Task: estimate the HSE06 result for the (11-20) surface of ZnSe in R3m (6.0 Å film).
Answer: theoretical energy band gap 3.3 eV
In experiments on bulk ZnSe (zincblende, F-43m), the band gap is 2.67 eV.

Task: estimate the PBEsol result for a (100)-oriented surface of RuCu5 in C2/m (11.5 Å thick layer).
Answer: surface energy σ 1.9 J m-2

Q: What does r2SCAN+D3(BJ) give for ilmenite-type zinc metatitanate in R-3?
A: The theoretical largest spacing between adjacent energy levels near the Fermi level is 3.485 eV and the theoretical gap between the highest occupied and lowest unoccupied levels is 3.485 eV.
When it is measured, the band gap is 3.1 eV.

Q: What does r2SCAN give for a (11-20)-oriented surface of delafossite ScAgO2 (6.4 Å thick layer)?
A: The electron affinity χ is 2.5 eV.

Q: What does PBEsol give for a (110)-oriented surface of MgRuGa in I4mm (9.0 Å thick layer)?
A: The E_vac − EF is 4.3 eV.

Q: What does PBEsol give for a (10-10)-oriented surface of Zr6PdSe2 in P-62m (19.3 Å thick layer)?
A: The density of electronic states g(E) within roughly 0.2 eV on either side of the Fermi level is 0.876 states/eV per atom.

Task: estimate the r2SCAN result for a (11-20)-oriented surface of ZrTiAs2 in P6_3mc (5.5 Å thick layer).
Answer: nearest-neighbor distance averaged over all atoms 2.496 Å, geometric slab thickness excluding atomic radii 4.087 Å and minimum interatomic distance 2.431 Å

Task: estimate the SevenNet-0+D3(BJ) (machine-learned potential) result for a free-standing 2D crystal of Sn3S2Se4 in C2/m (layer number N = 1).
Answer: heat of formation -0.4 eV per atom

Task: estimate the MVS result for ScInAl2N4 in Pmm2.
Answer: theoretical largest spacing between adjacent energy levels near the Fermi level 2.287 eV and theoretical gap between the highest occupied and lowest unoccupied levels 2.287 eV

Q: What does HSE06 give for a Cl dopant on a F site in Fr2CuF6 in Fm-3m (1 of 24 replaced)?
A: The net spin magnetisation per cell is 4 Bohr magnetons and the largest single-site spin moment (m_max) is 0.688 Bohr magnetons.

Task: estimate the vdW-DF result for BaMgO2 in Pnma.
Answer: direction-averaged hole mass mh (harmonic mean) 1.450 m_0

Q: What does HSE03 give for a (100)-oriented surface of CoNi3Cu2 in Pmn2_1 (4.9 Å thick layer)?
A: The net magnetization is 0.8 μB/atom.

Q: What does r2SCAN+rVV10+SOC give for Pb substituting for Zr in Y3Zr3TaN8 in R-3m (1 in 12)?
A: The substitution energy E_sub is 7.1 eV.

Task: estimate the r2SCAN result for a neutral Si-on-Rh antisite in ScRhCuSi2 in I-4m2 (25-atom supercell).
Answer: density of electronic states g(E) within roughly 0.4 eV on either side of the Fermi level 0.435 states/eV per atom

Task: estimate the SCAN+rVV10 result for a (100)-oriented surface of calcium hexafluorotitanate in C2/m (12.3 Å thick layer).
Answer: VBM depth below vacuum 9.7 eV

Task: estimate the r2SCAN result for BeCu2SiSe4 in Amm2.
Answer: V/N 20 Å³ per atom

Q: What does v2-sregTM give for AgBSe2 in P-1?
A: The direction-averaged hole mass mh (harmonic mean) is 0.690 m_0.

Q: What does BEEF-vdW give for a neutral vacancy on the S sublattice in Ga3S4 in I4_1/amd (S-rich limit, 28-atom supercell) (remark: doubtful: it includes the strain energy of another functional's geometry)?
A: The formation enthalpy is 0.9 eV.

Task: estimate the LDA result for TiCu2Al in P63/mmc.
Answer: density of electronic states g(E) within roughly 0.2 eV on either side of the Fermi level 0.440 states/eV per atom

Task: estimate the PBEsol result for Sc2TiRh3 in P4/mmm.
Answer: bulk modulus B 164 GPa

Task: estimate the PBEsol result for Pt4Ni3Sn in I4/mmm.
Answer: c13 200.7 GPa, c33 288.1 GPa, c44 96.10 GPa, largest single-site spin moment (m_max) 0.613 Bohr magnetons, Hill-averaged Poisson ratio 0.351 and aggregate compressional wave velocity VP 4.577 km/s

Task: estimate the PBE0 result for In2AsBi in I-42d (remark: doubtful).
Answer: theoretical largest spacing between adjacent energy levels near the Fermi level 1.014 eV and theoretical gap between the highest occupied and lowest unoccupied levels 1.014 eV

Task: estimate the PBEsol result for CaLa2Pt2PdSn3 in Amm2.
Answer: V/N 23 Å³ per atom

Task: estimate the PBEsol result for a neutral vacancy on the Sr sublattice in Sr2Ag3Zn4Sn in P-4m2 (30-site supercell, all Δμ = 0 relative to the elemental phases) (remark: doubtful: it relaxed to a cell whose proportions differ from the given one's by over 8%).
Answer: formation enthalpy 3.0 eV

Task: estimate the r2SCAN-L result for a Pt dopant on a Rh site in Y2RhSi2 in C2/m (1 of 6 replaced) (remark: doubtful: it includes the strain energy of another functional's geometry).
Answer: substitution energy E_sub -0.3 eV

Task: estimate the rev-vdW-DF2 result for a neutral Pd-on-Hf antisite in HfPdNiAl in P-3m1 (32-atom supercell).
Answer: density of electronic states g(E) within roughly 0.4 eV on either side of the Fermi level 0.551 states/eV per atom

Task: estimate the HSE06 result for a neutral Se interstitial in Zr5Sb3Se in P6_3/mcm (36-atom supercell).
Answer: density of electronic states g(E) within roughly 0.4 eV on either side of the Fermi level 0.440 states/eV per atom

Task: estimate the r2SCAN+SOC result for a (10-10)-oriented surface of Mg3Y3Pd2Au in P-62m (12.9 Å thick layer).
Answer: surface energy σ 1.2 J m-2

Q: What does PBEsol give for a neutral vacancy on the O sublattice in americium oxychloride in P4/nmm (24-atom supercell) (remark: doubtful)?
A: The density of electronic states g(E) within roughly 0.4 eV on either side of the Fermi level is 1.400 states/eV per atom and the spin polarisation in the vicinity of the Fermi level is 100 %.

Q: What does HSE06 give for Mo2RhCo in Pmmm?
A: The bulk modulus B is 295 GPa.

Q: What does MS1 give for yttrium oxide in R-3c?
A: The heat of formation is -3.7 eV per atom.
Experimentally, Y2O3 (Ia-3) has a formation enthalpy of -1906.7 kJ/mol.

Q: What does HSE06 give for the (100) surface of TiV5 in Cmmm (10.8 Å film)?
A: The E_vac − EF is 4.9 eV.